Simulation summary

PET-OMat-S (machine-learned potential) gives monoclinic MgAgScTe₃ in Cm a ΔE_f of -0.7 eV per atom.

PET-OMat-S (machine-learned potential) gives cubic Na₂LiMoF₆ in Fm3̄m a frequency of the lowest Γ-point optical mode (negative values denote imaginary frequencies) of -129.6 cm^-1.

r2SCAN meta-GGA gives NiCo2GeSi2 in P4mm (on the lattice of RuCo2GeSi2) a mean nearest-neighbour distance of 2.434 Å and an avg. NN distance at the Ni site (14 neighbors) of 2.676 Å.

r2SCAN meta-GGA predicts that Fe5MoGe2 in P-4m2 has a magnetization M of 1.6 Bohr magnetons per atom.